{"compound": "CH4* → CH3* + H* on W(110)", "method": "harmonic transition-state theory on RPBE//rev-vdW-DF2", "log10 kf(200 °C) in s⁻¹": 1.7, "log10 kf(300 °C) in s⁻¹": 3.3, "log10 kf(400 °C) in s⁻¹": 4.4, "log10 kb (s⁻¹ per site, unit coverages) at 300 °C": 2.0, "log10 of the reactive uptake coefficient per gas-surface collision at T = 300 °C": -9.7}
{"compound": "polar o-phase (Pca21) Hf0.5Zr0.5O2 (010) film with 8 layers of metal ions and vacuum on both sides", "system": "polar axis along c, alternating Hf and Zr planes, 2 H2O adsorbed per 27 Å² surface cell on each side", "method": "r2SCAN+rVV10", "remark": "not checked against measurements", "bond length averaged over cation layer 1 as counted from each of the two surfaces [Å]": 2.132, "bond length averaged over cation layer 2 as counted from each of the two surfaces [Å]": 2.141, "bond length averaged over cation layer 3 as counted from each of the two surfaces [Å]": 2.141, "bond length averaged over cation layer 4 as counted from each of the two surfaces [Å]": 2.140}
{"compound": "α-cristobalite SiO2(101) with 4.9 Q³ silanols/nm²", "system": "N atom (in C6H19AlN3; bonded to H, 2 C and Al; donating an H bond to O) of reacted Al(NMe2)3 (turned into C6H19AlN3 (with H from the slab, on O)), areal coverage of 0.61 per square nanometer", "method": "r2SCAN+rVV10", "remark": "other products may be lower", "nitrogen–hydrogen bond length [Å]": 1.02, "nitrogen–carbon bond length [Å]": 1.48, "nitrogen–aluminum bond length [Å]": 1.99, "H-to-acceptor separation in the H bond donated to oxygen [Å]": 2.06, "Δz above the uppermost heavy atom of the adsorbate-free surface [Å]": 2.1}
{"compound": "Ir(111) whose terrace holds 3.9 O atoms per nm²", "system": "etch step *IrO2 + *O → IrO3(g) (the Ir is an adatom, and takes O from the terrace), simulation cell with a 1.02 nm² cross-section parallel to the surface", "method": "transition-state theory on r2SCAN+rVV10", "remark": "not checked against measurements; a higher saddle may lie on the way; its electronic state is in doubt; the products lie above the transition state", "decimal logarithm of the rate constant for surmounting the barrier (s⁻¹) at T = 25 °C": -5.7, "decimal logarithm of the rate constant for surmounting the barrier (s⁻¹) at T = 250 °C": 2.4, "decimal logarithm of the rate constant for surmounting the barrier (s⁻¹) at T = 600 °C": 6.7}
{"compound": "polar orthorhombic ZrO2 (space group 29) with cation-site Y at 6.25% and compensating O vacancies on 1.56% of the O sublattice", "system": "lattice-matched to the polar phase's (111) plane under -2% biaxial strain, own minimum-energy orientation, cation disorder from a single Zr30Y2O63 SQS", "method": "LDA", "remark": "not checked against measurements", "computed VBM–CBM gap (counting any defect levels) [eV]": 3.3}
{"compound": "the reaction cyclo[CH(SiH)CHCHCHCH]* → cyclo[CH(Si)CHCHCHCH]* + H* on Ni/Si-terminated NiSi(010) (axes b < a < c)", "method": "harmonic transition-state theory on optB88-vdW//rev-vdW-DF2", "remark": "the same calculation in rev-vdW-DF2 missed its lab check on barriers", "log10 kf(200 °C) in s⁻¹": 6.6, "log10 kf(300 °C) in s⁻¹": 7.8, "log10 kf(400 °C) in s⁻¹": 8.6}
{"compound": "L21 ScNi2Ga", "system": "(111) single crystal, transport along [10-1], fully diffuse surface scattering (p = 0)", "method": "r2SCAN + a Boltzmann size-effect model", "remark": "not checked against measurements; its bulk resistivity comes from a calculation that missed its lab check", "295 K resistivity of a square nanowire, 5 nm × 5 nm cross-section [micro-ohm cm]": 42.5, "295 K resistivity of a square nanowire, 10 nm × 10 nm cross-section [micro-ohm cm]": 31.6, "295 K resistivity of a square nanowire, 20 nm × 20 nm cross-section [micro-ohm cm]": 26.4}
{"compound": "beta-Si3N4", "system": "Fe interstitial, charge 0, spin 1, about S6 symmetry, nucleus: Si with 4 N at 1.73 to 1.75 Å, 2.77 Å from the atom with the most spin, mean of 6 alike", "method": "DD-PBE0 on HSE06 geometries", "remark": "the isotropic part lacks core polarization", "Fermi-contact hyperfine coupling a for silicon-29 [MHz]": 1.51, "²⁹Si anisotropic HFCC A_aniso (A∥ = A_iso + 2A_aniso) [MHz]": -0.47}
{"compound": "reaction Mo(N(CH3)2)4(g) + Si2H6(g) → MoSi2(s) + 4 HN(CH3)2(g) + H2(g)", "method": "optB88-vdW//rev-vdW-DF2", "remark": "this method missed its lab check, putting depositions too far uphill", "ΔE_elec of reaction [eV]": -2.82, "free energy of reaction, ΔGr, at 200 °C and a partial pressure of 1 bar for each gas [eV]": -4.38, "free energy of reaction, ΔGr, at 300 °C and a partial pressure of 1 bar for each gas [eV]": -4.76, "free energy of reaction, ΔGr, at 400 °C and a partial pressure of 1 bar for each gas [eV]": -5.13}
{"compound": "Ru", "space_group": "P6_3/mmc", "system": "Cd substituting for Ru at the unstable stacking fault for 1/3[-12-10] slip on (10-10)", "method": "r²SCAN", "Q_Bader(Cd), site nearest the fault plane [e]": 0.28, "nearest-neighbor distance of Cd on the site nearest the fault plane [Å]": 2.599, "QTAIM charge of Cd at a site remote from the fault [e]": 0.25, "shortest bond length of Cd in the bulk-like region away from the fault [Å]": 2.712, "relaxation volume at a bulk-like site far from the fault plane [Å³]": 5.0}
{"compound": "gas-phase ion-pair dissociation e⁻ + TaCl2Br → TaCl2⁺ + Br⁻ + e⁻", "method": "B2GP-PLYP-D3(BJ)//ωB97X-D3(BJ)", "remark": "not checked against measurements; a ground state's spin is unsure", "thermochemical threshold at 0 K [eV]": 8.59}
{"compound": "breaking of the Ge-Sn bond in a cluster model of GeSn, GeF3-SnH3, on reaction with OH⁻ in the aqueous phase", "system": "1 M etchant, 3 more waters treated explicitly, associative channel", "method": "LC-ωPBE-D3(BJ)/SMD//B3LYP-D4", "remark": "this method missed its lab check", "G_rel of the reactant complex (RC) at 25 °C, with the infinitely separated reactants set to zero [kJ mol⁻¹]": 38.4, "relative Gibbs energy of intermediate 1 (adduct, 25 °C, separated reactants = 0) [kJ mol⁻¹]": -51.2, "Gibbs energy of the second transition state relative to the separated reactants (Ge-O forms and Ge-Sn breaks, 25 °C) [kJ/mol]": 67.7, "ΔG(separated reactants → Int2) at 25 °C, with the bond cleaved and a new substituent on the central atom [kJ mol⁻¹]": 54.1, "ΔG(TS3, H transfer) vs. separated reactants at 25 °C [kJ mol⁻¹]": 63.8, "INT3 free energy at 25 °C referenced to infinitely separated reactants (after bond scission, with a new group on the reaction center) [kJ mol⁻¹]": 60.9}
{"compound": "aqueous cleavage of the Si-H bond of Si(BH3⁻)(SiH3)(OH)-H (a cluster model of silicon with boron) by HF2⁻", "system": "3 extra explicit H2O, [etchant] = 1 M, direct route, no adduct", "method": "PBE0-D3(BJ)/SMD//B3LYP-D4", "remark": "this method missed its lab check; continuum solvation is poor at so high a charge", "G_rel of the reactant complex (RC) at 25 °C, with the infinitely separated reactants set to zero [kJ mol⁻¹]": 24.9, "free energy change at 25 °C from the separate reactants to the transition state for Si-F bond making, Si-H bond breaking and H transfer [kJ mol⁻¹]": 100.1, "Gibbs free energy change from the separated reactants to the product complex at 25 °C [kJ mol⁻¹]": -52.3}
{"compound": "diamond cubic Si", "space_group": "Fd-3m", "system": "Zn on Si's site next to interstitial O, charge -1, spin 1/2, about Cs symmetry, nucleus: Si with 4 Si at 2.35 to 2.36 Å, 7.27 Å from the atom with the most spin", "method": "HSE", "remark": "the isotropic part lacks core polarization", "Fermi-contact hyperfine coupling a for silicon-29 [MHz]": -34.4, "²⁹Si anisotropic HFCC A_aniso (A∥ = A_iso + 2A_aniso) [MHz]": -3.66}
{"compound": "amorphous Ga-Zn-O with Ga:Zn = 1:2", "system": "O atom (neighbours Ga at 1.85 Å (which has 3 O), Ga at 1.88 Å (4 O), Zn at 2.01 Å (4 O); 2.07 Å from the defect) at an O vacancy (charge +1; the missing O was bonded to 1 Ga and 3 Zn; nearest metals Ga at 1.6 Å, Zn at 2.3 Å, Zn at 2.4 Å, Zn at 2.5 Å and Ga at 3.5 Å)", "method": "HSE06 on r2SCAN geometries", "remark": "a learned potential made the glass; this form is never the stable one in HSE06", "s-projected atomic spin population (PAW sphere) [electrons]": 0.003, "atomic p spin population (PAW sphere) [electrons]": 0.043}
{"compound": "hydroxylated wurtzite ZnO(0001) (5.6 bridging OH/nm²)", "system": "C atom (in C3H9Si; bonded to 3 H and Si; one of 3 alike) of the adsorbed product of the step O-H* + SiMe3(NMe2) → O-SiMe3* + HNMe2, areal coverage of 0.92 per square nanometer", "method": "HSE06 ΔSCF on r2SCAN+rVV10 geometries", "remark": "not checked against measurements; the slab has an unscreened polarization field; the product may have lower forms", "binding-energy offset of the C 1s XPS peak from that of C bonded to 3 H and one Si in gas-phase N-(trimethylsilyl)dimethylamine [eV]": -1.80}